{"formula": "GeNF", "sg": "Cmc21", "case": "(010) surface, ending in F over Ge", "xc": "r2SCAN+rVV10", "work of cleavage [meV/Å^2]": 28.7, "isotropic part of the surface stress tensor (positive for tension) [N/m]": 0.4}
{"formula": "MnSb₂F₁₂", "sg": "P-1", "case": "(001) surface plane, top layer F, then F, F and Sb", "xc": "r2SCAN+U+rVV10", "work of cleavage [meV/Å^2]": 18.2, "isotropic part of the surface stress tensor (positive for tension) [N/m]": 0.0}
{"formula": "rucklidgeite (PbBi2Te4)", "sg": "R-3m", "case": "(0001) surface, ending in Te over Bi", "xc": "r2SCAN+rVV10", "work of cleavage [meV/Å^2]": 19.3, "isotropic part of the surface stress tensor (positive for tension) [N/m]": 0.1}
{"formula": "Fe₂VSe₄", "sg": "C2/m", "case": "(20-1) surface plane, top layer Se, then Se and Fe", "xc": "r2SCAN", "work of cleavage [meV/Å^2]": 7.6, "isotropic part of the surface stress tensor (positive for tension) [N/m]": 0.2}
{"formula": "SrCl₂·2H₂O", "sg": "C2/c", "case": "(100) surface plane, top layer H, then Cl", "xc": "r2SCAN+rVV10", "work of cleavage [meV/Å^2]": 39.0, "ESS − EV (filled surface states) [eV]": 0.12, "bulk CBM minus lowest unoccupied surface-state energy [eV]": 0.35, "isotropic part of the surface stress tensor (positive for tension) [N/m]": 0.4}
{"formula": "CrPS₄", "sg": "C2/m", "case": "(001) surface plane, top layer 2 S, then S", "xc": "r2SCAN+rVV10", "work of cleavage [meV/Å^2]": 18.4, "isotropic part of the surface stress tensor (positive for tension) [N/m]": 0.1}
{"formula": "HfSiSe", "sg": "P4/nmm", "case": "(001) surface plane, top layer Se, then Hf", "xc": "r2SCAN", "work of cleavage [meV/Å^2]": 10.4, "isotropic part of the surface stress tensor (positive for tension) [N/m]": 0.6}
{"formula": "C₆H₄Cl₂CuN₂S", "sg": "P2₁/m", "case": "(001) surface plane, top layer 2 H, then a half-occupied layer of C and C₂H₂", "xc": "r2SCAN+rVV10", "work of cleavage [meV/Å^2]": 18.2, "isotropic part of the surface stress tensor (positive for tension) [N/m]": 0.0}
{"formula": "ScSe₅", "sg": "Cmcm", "case": "(010) surface plane, top layer 2 Se, then ScSe", "xc": "r2SCAN+rVV10", "work of cleavage [meV/Å^2]": 18.5, "isotropic part of the surface stress tensor (positive for tension) [N/m]": 0.0}
{"formula": "KTlO", "sg": "C2/m", "case": "(100) surface plane, top layer K, then Tl", "xc": "r2SCAN", "work of cleavage [meV/Å^2]": 21.0, "isotropic part of the surface stress tensor (positive for tension) [N/m]": 0.1}
{"formula": "AsTeSe", "sg": "C2/m", "case": "(20-1) surface, ending in Se over Te", "xc": "r2SCAN+rVV10", "work of cleavage [meV/Å^2]": 22.9, "isotropic part of the surface stress tensor (positive for tension) [N/m]": 0.2}
{"formula": "Sn₂GeF₈", "sg": "C2/m", "case": "(001) surface plane, top layer Sn, then F", "xc": "r2SCAN+rVV10", "work of cleavage [meV/Å^2]": 13.9, "isotropic part of the surface stress tensor (positive for tension) [N/m]": 0.3}
{"formula": "TiCl₃", "sg": "C2/c", "case": "(001) surface plane, top layer 3 Cl, then 2 Ti, pattern: 1 of 2 that end so", "xc": "r2SCAN+U+rVV10", "work of cleavage [meV/Å^2]": 12.8, "isotropic part of the surface stress tensor (positive for tension) [N/m]": 0.0}
{"formula": "Nb3Cl8", "sg": "P-3m1", "case": "(0001) surface, ending in Cl over 3 Cl", "xc": "r2SCAN+rVV10", "work of cleavage [meV/Å^2]": 17.2, "isotropic part of the surface stress tensor (positive for tension) [N/m]": 0.0}
{"formula": "MoSeS", "sg": "P-3m1", "case": "(0001) surface, ending in S over Mo", "xc": "r2SCAN+rVV10", "work of cleavage [meV/Å^2]": 23.1, "isotropic part of the surface stress tensor (positive for tension) [N/m]": 0.2}
{"formula": "C₄H₆CdClN₃O₃S", "sg": "P-1", "case": "(10-1) surface plane, top layer O (out of OH), then H (out of HS), S (out of HS), CO₂H, H (out of OH) and C", "xc": "r2SCAN+rVV10", "work of cleavage [meV/Å^2]": 38.7, "ESS − EV (filled surface states) [eV]": 0.41, "isotropic part of the surface stress tensor (positive for tension) [N/m]": 0.1}